r²SCAN + spin-orbit coupling predicts that double perovskite Rb$_{2}$NaInF$_{6}$ has a valence spin splitting of 0.00 meV, a valence spin splitting coefficient α of 0.00 eV Å, a conduction spin splitting of 0.00 meV and a conduction spin splitting coefficient α of 0.00 eV Å.
r²SCAN + spin-orbit coupling gives Cs$_{2}$Li$_{2}$P$_{2}$S$_{6}$ (C2/m) a valence spin splitting of 0.00 meV, a valence spin splitting coefficient α of 0.00 eV Å, a conduction spin splitting of 0.00 meV and a conduction spin splitting coefficient α of 0.00 eV Å.
r²SCAN + spin-orbit coupling gives PtGeTe (P2$_{1}$3) a valence spin splitting of 28 meV and a conduction spin splitting of 60 meV.
r²SCAN + spin-orbit coupling gives Ag$_{5}$AsSe$_{4}$Cl$_{2}$ (Amm2) a valence spin splitting of 0.00 meV, a conduction spin splitting of 0.00 meV and a conduction spin splitting coefficient α of 0.25 eV Å.
r²SCAN + spin-orbit coupling predicts that LuAsP$_{4}$ (P2$_{1}$/m) has a valence spin splitting of 0.00 meV, a valence spin splitting coefficient α of 0.00 eV Å, a conduction spin splitting of 0.00 meV and a conduction spin splitting coefficient α of 0.00 eV Å.
r²SCAN + spin-orbit coupling gives queitite (Pb$_{4}$Zn$_{2}$Si$_{3}$O$_{11}$(SO$_{4}$)) a valence spin splitting of 0.00 meV, a conduction spin splitting of 43 meV and a conduction spin splitting coefficient α of 0.36 eV Å.
r²SCAN + spin-orbit coupling gives RaTi(BO$_{3}$)$_{2}$ (R$\bar{3}$m) a valence spin splitting of 0.00 meV, a valence spin splitting coefficient α of 0.00 eV Å, a conduction spin splitting of 0.00 meV and a conduction spin splitting coefficient α of 0.00 eV Å.
r²SCAN + spin-orbit coupling gives Cs$_{3}$TlIn$_{2}$Br$_{6}$ (C2/m) a valence spin splitting of 0.00 meV, a valence spin splitting coefficient α of 0.00 eV Å, a conduction spin splitting of 0.00 meV and a conduction spin splitting coefficient α of 0.00 eV Å.
r²SCAN + spin-orbit coupling gives HfP2S6 (R3) a valence spin splitting of 10 meV and a conduction spin splitting of 110 meV.
r²SCAN + spin-orbit coupling predicts that melilite-type Ba$_{2}$MgSi$_{2}$O$_{7}$ has a valence spin splitting of 14 meV and a conduction spin splitting of 0.00 meV.
r²SCAN + spin-orbit coupling predicts that Sr$_{5}$Se$_{4}$S (I4/mmm) has a valence spin splitting of 0.00 meV, a valence spin splitting coefficient α of 0.00 eV Å, a conduction spin splitting of 0.00 meV and a conduction spin splitting coefficient α of 0.00 eV Å.
r²SCAN + spin-orbit coupling gives CsCa(N$_{3}$)$_{3}$·H$_{2}$O (P$\bar{1}$) a valence spin splitting of 0.00 meV, a valence spin splitting coefficient α of 0.00 eV Å, a conduction spin splitting of 0.00 meV and a conduction spin splitting coefficient α of 0.00 eV Å.